## WSi₂ (tungsten disilicide) (I4/mmm), isolated [110] wire in vacuum, 2 nm in diameter,, W₃₆Si₇₀ per period, 106 atoms in total
r2SCAN results
mean change in bond length on relaxing from the ideal cut: -0.5 %
largest distance between nuclei across the wire: 19.6 Å

## Ti (titanium) (P6₃/mmc), isolated [101̄0] wire in vacuum, 1.02 nm in diameter,, 24-atom repeat unit
r2SCAN results
remark: magnetic here, unlike the bulk, perhaps spuriously
mean change in bond length on relaxing from the ideal cut: -2.1 %
largest distance between nuclei across the wire: 8.8 Å

## TaN (tantalum nitride) (Fm3̄m), isolated [110] wire in vacuum, 0.78 nm in diameter,, Ta₇N₇ per period, 14 atoms in total
r2SCAN results
remark: magnetic here, unlike the bulk, perhaps spuriously
mean change in bond length on relaxing from the ideal cut: -2.0 %
largest distance between nuclei across the wire: 7.0 Å

## AuAl₂ (purple plague) (Fm3̄m), isolated [100] wire in vacuum, 0.59 nm in diameter,, Al₆Au₃ per period, 9 atoms in total
r2SCAN results
remark: partly reconstructed from the ideal cut; magnetic here, unlike the bulk, perhaps spuriously
mean change in bond length on relaxing from the ideal cut: 0.5 %
largest distance between nuclei across the wire: 4.3 Å

## TiSi₂ (titanium disilicide) (Fddd), isolated [100] wire in vacuum, 2.03 nm in diameter,, crystal axes a, b, c in increasing length, each repeating unit containing 111 atoms as Ti₃₇Si₇₄
r2SCAN results
mean change in bond length on relaxing from the ideal cut: -0.6 %
largest distance between nuclei across the wire: 20.1 Å

## OsAl (Pm-3m), free-standing 0.45 nm diameter [111] nanowire, 6 atoms per repeat, as Al3Os3
r2SCAN results
mean change in bond length on relaxing from the ideal cut: -0.1 %
largest distance between nuclei across the wire: 3.0 Å

## Pt₂Al₃ (P3̄m1), isolated [0001] wire in vacuum, 0.81 nm in diameter,, Al₁₀Pt₇ per period, 17 atoms in total
r2SCAN results
mean change in bond length on relaxing from the ideal cut: -1.7 %
largest distance between nuclei across the wire: 7.0 Å

## W₂N (ditungsten nitride) (I4₁/amd), isolated [110] wire in vacuum, 0.55 nm in diameter,, W₈N₄ per period, 12 atoms in total
r2SCAN results
remark: partly reconstructed from the ideal cut; magnetic here, unlike the bulk, perhaps spuriously
mean change in bond length on relaxing from the ideal cut: -1.8 %
largest distance between nuclei across the wire: 4.9 Å

## Pt2Si (I4/mmm), free-standing 0.46 nm diameter [110] nanowire, 6 atoms per repeat, as Pt4Si2
r2SCAN results
remark: partly reconstructed from the ideal cut
mean change in bond length on relaxing from the ideal cut: -1.1 %
largest distance between nuclei across the wire: 3.6 Å

## OsSi (osmium monosilicide) (Pm3̄m), isolated [110] wire in vacuum, 0.48 nm in diameter,, Os₃Si₃ per period, 6 atoms in total
r2SCAN results
remark: partly reconstructed from the ideal cut
mean change in bond length on relaxing from the ideal cut: -4.4 %
largest distance between nuclei across the wire: 3.4 Å